{"compound": "Pd7Hg3Ba2O14", "space_group": "C2/m, monoclinic", "method": "r2SCAN", "B [GPa]": 93.6}
{"compound": "Y4CO2N", "space_group": "I4/mmm, tetragonal", "method": "r2SCAN", "principal component of the electric field gradient at the carbon site [×10²¹ V/m²]": 0.03, "principal component of the electric field gradient at the oxygen site [×10²¹ V/m²]": -1.48, "EFG asymmetry (O)": 0.00, "O NQCC (absolute value) [MHz]": 0.917, "highest pure quadrupole resonance frequency of oxygen [MHz]": 0.275, "principal component of the electric field gradient at the nitrogen site [×10²¹ V/m²]": 0.73}
{"compound": "Ce2Ni7-type Co7La2", "method": "r2SCAN", "heat of formation [eV atom⁻¹]": 0.07}
{"compound": "Cd3Na2O4", "space_group": "C2/m, monoclinic", "method": "HSE06", "theoretical minimum direct energy gap [eV]": 1.26, "theoretical band gap with SOC [eV]": 1.18}
{"compound": "AuCrSc2C", "space_group": "P4/mmm, tetragonal", "method": "r2SCAN", "color coordinate L*": 71, "a*": -1, "colour coordinate b*": 3, "C* (CIELAB color)": 4}
{"compound": "Sn3NiSr3", "space_group": "C2/m, monoclinic", "method": "r2SCAN", "volume per atom [Å^3/atom]": 29.9}
{"compound": "VMoTe4", "space_group": "P-6m2", "method": "r²SCAN+rVV10", "300 K effective density of valence-band states N_V [cm^-3]": 4.2e+19, "valence-band separation E_v1 − E_v2 within the VBM spin channel [eV]": 0.13, "energy separation between the spin-up and spin-down valence-band maxima [eV]": 0.02}
{"compound": "GaIn2Ag", "space_group": "P4/mmm, tetragonal", "method": "r2SCAN", "volume-specific absorption cross-section σ_abs/V of a small sphere in H₂O (400–700 nm) [μm²/μm³]": 4.3, "volume-specific absorption cross-section σ_abs/V of a small sphere in H₂O (700–1350 nm) [μm²/μm³]": 1.2}
{"compound": "Fe4Mn", "space_group": "Fmmm, orthorhombic", "method": "r2SCAN", "maximum integrated spin magnetization within an atomic sphere [μB]": 3.25}
{"compound": "ZnEuH4", "space_group": "Pnma, orthorhombic", "method": "r2SCAN", "volume per atom [Å^3/atom]": 11.1}
{"compound": "CaInSnBi", "space_group": "Pmmm", "method": "r²SCAN+rVV10", "number of electrons in occupied 5s states per In atom": 1.5, "occupied In 5s band centre relative to E_F [eV]": -4.82, "number of electrons in occupied 5p states per In atom": 2.0, "number of electrons in occupied 5s states per Sn atom": 1.7, "occupied Sn 5s band centre relative to E_F [eV]": -6.81, "number of electrons in occupied 5p states per Sn atom": 2.7}
{"compound": "PuUSr2O6", "space_group": "P21/c, monoclinic", "method": "r²SCAN+U", "magnetic moment on the uranium atom [μB]": 0.95, "magnetic moment on the plutonium atom [μB]": 4.35}
{"compound": "TaTlFr2O4", "space_group": "Imm2, orthorhombic", "method": "r²SCAN+rVV10", "density of states effective mass for electrons [m_0]": 2.4, "N_c at room temperature [cm^-3]": 9.3e+19, "energy difference between the first and second conduction bands [eV]": 0.65, "effective mass (holes) [m_0]": 1.9, "density-of-states mass m_d* for holes [m_0]": 3.0, "300 K effective density of valence-band states N_V [cm^-3]": 1.3e+20}
{"compound": "Mn12Gd", "space_group": "Imm2, orthorhombic", "method": "r2SCAN", "450 nm reflectance [%]": 46, "550 nm reflectance [%]": 46, "633 nm reflectance [%]": 49, "650 nm reflectance [%]": 50}
{"compound": "InPd3Mn", "space_group": "C2/c, monoclinic", "method": "r2SCAN", "number of electrons in occupied 5p states per In atom": 2.3, "occupied In 5p band centre relative to E_F [eV]": -3.58}
{"compound": "HfAgCsCl6", "space_group": "P-31c, trigonal", "method": "r²SCAN+rVV10", "theoretical minimum direct energy gap [eV]": 3.27, "theoretical band gap with SOC [eV]": 3.19}
{"compound": "C24H26Br2Si2", "space_group": "P-1, triclinic", "method": "r²SCAN+rVV10", "shear modulus [GPa]": 4.3, "E [GPa]": 11.2, "Poisson's ratio σ": 0.31, "mass density [g/cc]": 1.48, "B [GPa]": 8.7, "universal anisotropic index": 3.4}
{"compound": "Pd8Ca3Sr", "space_group": "R3m, rhombohedral", "method": "r2SCAN", "average Sr Bader charge [e]": 1.32, "average Ca Bader charge [e]": 1.38, "average Pd Bader charge [e]": -0.68}
{"compound": "AsN2Se2", "space_group": "C2/m", "method": "r²SCAN+rVV10", "heat of formation [eV atom⁻¹]": 0.00}
{"compound": "Ir7Rh2Y3", "space_group": "R-3m, rhombohedral", "method": "r2SCAN", "bare conduction-electron plasma energy E_p [eV]": 3.37, "negative of the ratio of the real to the imaginary part of the permittivity at 633 nm": 0.27, "α_s (opaque sample) [%]": 34, "visible light transmittance of a 10 nm film [%]": 15, "width of the photon-energy range with hyperbolic dispersion [eV]": 0.00, "average interband ε₂ between 800 and 2500 nm": 59}
{"compound": "Cr5RbS8", "space_group": "C2/m, monoclinic", "method": "r2SCAN", "m_e* [m_0]": 1.40}
{"compound": "Ni3Al4", "space_group": "Ia-3d", "method": "r2SCAN", "shear modulus [GPa]": 101, "E [GPa]": 248, "Poisson's ratio σ": 0.23, "mass density [g/cc]": 5.21, "B [GPa]": 154, "universal anisotropic index": 0.02}
{"compound": "Bi2Ba6ON", "space_group": "Fm-3m, cubic", "method": "r²SCAN+rVV10", "volume-specific absorption cross-section σ_abs/V of a small sphere in H₂O (400–700 nm) [μm²/μm³]": 8.6, "volume-specific absorption cross-section σ_abs/V of a small sphere in H₂O (700–1350 nm) [μm²/μm³]": 8.9}
{"compound": "SnV5P6O24", "space_group": "P1, triclinic", "method": "HSE06", "max. abs. magnetic moment per V atom (within atomic spheres) [μB]": 2.23}